GaIn₅Mg₆ (No. 12) by DFT-r2SCAN -> bare Drude plasma energy 8.04 eV, smallest eigenvalue of the unscreened plasma frequency tensor 7.00 eV, position of the lowest plasmon resonance 11.60 eV, −Re(ε)/Im(ε) at a wavelength of 633 nm 0.78, solar absorptance α_s (opaque) 18 %, daylight transmission at 10 nm thickness 13 %